DFT results

Compound; Case; Functional; Remark; BE(O 1s) relative to E_vac of the surface prior to adsorption (single-line experimental calibration) [eV]; ΔBE(O 1s) vs. the substrate peak [eV]
bare monoclinic HfO2(001); "surface O atom (bonded to 2 Hf, and to C of the adsorbate; 0.2 Å below the adsorbate-free surface's top heavy atom) beside intact adsorbed CO2, coverage 0.95 per nm²"; HSE06 ΔSCF on r²SCAN+rVV10 geometries; "its lab check passed, but had no case like this; the surface is metastable, as it has a lower form"; 538.13; 2.09